DFT results

gas-phase reaction Mg(allyl)2 → Mg(allyl) + allyl
functional: PBE0-D3(BJ)
shortest Mg-C separation between the reactant's central atom and its leaving ligand: 2.221 Å
largest Mg-C separation between the centre and the leaving ligand in the reactant: 2.309 Å
Σ(Wiberg-Mayer bond orders) to the leaving ligand: 0.38
q_Bader(leaving ligand) in the reactant: -0.84 e
D_e (frozen fragment geometries): 237 kJ/mol